EAM (force field) predicts that orthorhombic W3Cu (Cmmm, no. 65) (external pressure of 4.5 GPa) has a volume of 15.1 Å³ per atom. LDA gives rhombohedral GaInAsSb (R3m, no. 160) a volume of 27.6 Å³ per atom. PBEsol gives FeNbO2S2 (Pm) (at 8 GPa) a volume of 12.5 Å³ per atom. vdW-DF2 predicts that Li2CdZnF6 (R3) (-1% biaxial strain in the (11-20) plane) has a volume of 11.6 Å³ per atom. LDA gives W2AuAl5 (P4/mmm) a volume of 15.0 Å³ per atom. PET-OMat-S (machine-learned potential) predicts that trigonal YAlN2 (P3m1, no. 156) has a volume of 14.5 Å³ per atom. PBE predicts that rhombohedral BaPbF2Br2 (R-3m, no. 166) has a volume of 30.2 Å³ per atom. PBEsol predicts that rhombohedral LuYO2F2 (R3m, no. 160) has a volume of 12.6 Å³ per atom.